clean Ru(0001) surface, reaction benzotriazole → C6H4N3* + H* (by C-H scission), 1.01 nm² cell | r2SCAN+rVV10 | Bader charge of the reacting Ru atom at the transition state 0.08 e | Bader charge of the reacting C atom at the transition state -0.19 e | Bader charge of the reacting H atom at the transition state -0.03 e